Q: What does HSE give for Sb on Se's site in Ge4Se3S (P-1) (an ordered alloy, on the 2i site with 3 Ge neighbours at a mean 2.57 Å)?
A: The d_min(Sb–Ge), q = 0 is 2.71 Å, the off-centre displacement of the Sb atom at charge 0 is 0.13 Å, the d_min(Sb–Ge), q = -1 is 2.69 Å and the off-centre displacement of the Sb atom at charge -1 is 0.14 Å.